Calculated properties

1. CsRb(N3)2 [R-3m]: r²SCAN volume per atom 25.7 Å3/atom
2. RbBe2(BO3)F2 (RBBF) [R32]: r²SCAN magnetization M 0.00 μ_B/atom
3. CsAgMoO4 [I-4]: HSE computed Eg 4.03 eV
4. OsSbAs [Pmn21]: r²SCAN D_calc 11.09 g cm⁻³, decomposition energy (negative if stable) 22 meV atom⁻¹, atomisation energy per atom 4.66 eV atom⁻¹
5. AlMoO4 [C2/m]: LDA (remark: without LO-TO splitting) maximum zone-center phonon frequency (no LO-TO splitting) 873 cm^-1
6. LiSbP2Se6 [P21]: r²SCAN enthalpy of formation -0.36 eV atom⁻¹
7. LiTi3N4 [R-3m]: r²SCAN magnetization M 0.00 μ_B/atom
8. Al5AsO9 [Cmc21]: r²SCAN D_calc 3.45 g cm⁻³, decomposition energy (negative if stable) 25 meV atom⁻¹, atomisation energy per atom 6.04 eV atom⁻¹
9. YC4 [Cmcm]: anisotropic Eliashberg theory in PBEsol superconducting critical temperature Tc (anisotropic Migdal–Eliashberg) 0.3 K
10. LiCaAl [Pnma], wavelength: 350, thickness: 10: PBEsol, from the optical spectrum free-carrier plasma energy 2.39 eV
11. CrB-type LaGa: r²SCAN+rVV10 (remark: the magnetic order is undecided) magnetization M 0.06 μ_B/atom
12. Ca2SiC2 [Ibam]: HSE computed Eg 1.11 eV